Calculated properties

Compound	Symmetry	Case	Theory	Remark	Surface energy [J/m2]
TaFeGe (11-20) surface	P63mc	8.1 Å slab	DFT-HSE06	doubtful: it includes the strain energy of another functional's geometry	1.62
SrAl2As2 (11-20) surface	P63/mmc	8.0 Å slab	vdW-DF2	doubtful: it includes the strain energy of another functional's geometry	0.78
RhAg3Zn4 (1 1 0) surface	P4/mmm	6.5 Å slab	HISS	doubtful: it includes the strain energy of another functional's geometry	1.17
LaCu2InO4 (11-20) surface	P-3m1	9.0 Å slab	DFT-PBEsol	-	0.58
BaNiGe (1 0 0) surface	Pnma	5.9 Å slab	DFT (LDA)	doubtful: it includes the strain energy of another functional's geometry	0.67
Pd4Al (0 0 1) surface	P213	9.9 Å slab	HISS	doubtful: it includes the strain energy of another functional's geometry	1.52
La4RuIr	Cmmm	(010) surface, 14.2 Å film	MACE-MPA-0 (machine-learned potential)	-	0.56
ZrS2	P21/m	(100) surface, 9.6 Å film	HISS	doubtful: it includes the strain energy of another functional's geometry	0.22
TiV5W6 (0 0 1) surface	Immm	19.5 Å slab	optB88-vdW	doubtful: it includes the strain energy of another functional's geometry	3.09
Hf2VZn	P4/mmm	(110) surface, 16.2 Å film	PET-OMat-S (machine-learned potential)	-	1.69
Ti3Ir (1 1 0) surface	Fm-3m	11.0 Å slab	DFT-PBEsol	-	2.24
La3V2N6 (1 0 1) surface	I4/mmm	3.8 Å slab	r2SCAN+SOC	doubtful: it includes the strain energy of another functional's geometry	1.24
MgHgSe2	Pna21	(100) surface, 14.8 Å film	DFT-HSE06	-	0.28
RhNiCuZn (1 1 0) surface	F-43m	10.2 Å slab	DFT (LDA)	doubtful: it includes the strain energy of another functional's geometry	2.12
GaAlBAs3 (1 0 0) surface	Imm2	7.5 Å slab	DFT-r2SCAN	-	0.75
Sr3Al2Ge4 (1 1 0) surface	C2/m	3.9 Å slab	DFT-PBEsol	-	0.87
Sc4CoCu3 (1 1 0) surface	P4/mmm	6.7 Å slab	SevenNet-l3i5 (machine-learned potential)	-	1.02
Sc2O (1 0 0) surface	I41/amd	10.9 Å slab	DFT-HSE06	doubtful: it includes the strain energy of another functional's geometry	1.24
PtAu	P63/mmc	(10-10) surface, 14.5 Å film	DFT-r2SCAN	-	1.09
ScTiIr (0 1 0) surface	Pnma	8.6 Å slab	MACE-MPA-0 (machine-learned potential)	-	1.67
MoRu2 (0001) surface	P63/mmc	19.6 Å slab	HSEsol	doubtful: it includes the strain energy of another functional's geometry	2.36
Pd2Zn5 (1 0 0) surface	P4/mbm	13.1 Å slab	DFT-r2SCAN	-	1.26
Nb3Rh7	C2/m	(100) surface, 6.9 Å film	DFT-HSE06	doubtful: it includes the strain energy of another functional's geometry	2.53
MgSc4Ag	P4/mmm	(110) surface, 9.2 Å film	DFT-r2SCAN	-	1.10
Y3PtPd2In3 (10-10) surface	P-62m	19.7 Å slab	DFT-r2SCAN	-	1.35
SrMgPdGe2 (1 0 0) surface	I-4m2	8.6 Å slab	optB86b-vdW	doubtful: it includes the strain energy of another functional's geometry	1.13
LaScPt2Zn (1 0 0) surface	I-4m2	8.1 Å slab	r2SCAN+rVV10	doubtful: it includes the strain energy of another functional's geometry	1.45
Nb2Ru (10-10) surface	P-3m1	7.8 Å slab	MS1	doubtful: it includes the strain energy of another functional's geometry	2.82
Cu7Al6 (10-11) surface	R-3m	12.4 Å slab	EAM (force field)	-	1.31
Sr5CaZn4 (1 1 0) surface	P4/mmm	10.9 Å slab	DFT-HSE06	doubtful: it includes the strain energy of another functional's geometry	0.51
ZrTiPd	P4/mmm	(101) surface, 12.2 Å film	PET-OMAD-S (machine-learned potential)	-	2.04
Y2ZrN3 (10-10) surface	P-3m1	5.8 Å slab	DFT-PBEsol	-	2.38